r2SCAN predicts that LuCr₂AlO₆ (R3) (cell parameters taken from ScCr₂AlO₆) has an elastic constant C44 of 130.0 GPa, a largest spin moment on one atom of 2.555 μB, a Poisson's ratio (Hill average) of 0.311, a longitudinal speed of sound in a polycrystal of 7.661 km/s, a transverse speed of sound in a polycrystal of 4.009 km/s and an elastic Debye temperature of 622.5 K.

PBEsol predicts that TlMgSbBr₆ (P312) has a formation energy of -1.09 eV/atom.

PBEsol gives Pd₃Pt₃Ge₈ (P2/m) (P2/m ordering, 100% unlike pairs) a density of states within about 0.4 eV of the Fermi level of 0.347 states/eV per atom.

MACE-MPA-0 (machine-learned potential) gives Ta₈In (I4/mmm) an elastic constant C44 of 65.03 GPa, a Poisson's ratio (Hill average) of 0.382, a longitudinal speed of sound in a polycrystal of 4.029 km/s, a transverse speed of sound in a polycrystal of 1.758 km/s and an elastic Debye temperature of 223.1 K.